First-principles data

crystal & symmetry & system & theory & adsorption energy of OH by a learned potential, on a structure that it relaxed and DFT didn't [eV] & adsorption energy of OOH by a learned potential, on a structure that it relaxed and DFT didn't [eV] & adsorption energy of NH3 by a learned potential, on a structure that it relaxed and DFT didn't [eV] \\
\hline
Pt5Te8(0001) & #164 & slab: large & learned potential, on a structure that it relaxed and DFT didn't & 0.51 & 3.91 & -1.15 \\